First-principles data

free-standing (1̄11) slab of monoclinic (P21/c) HfO₂ with 2 cation layers, equilibrium in-plane lattice, per-area values based on the as-cut area, adsorbate-free / r2SCAN+rVV10 (remark: not checked against measurements) / mean Bader charge of the cations in cation layer 1, counted inward from the surface and averaged over the two faces: 2.62 e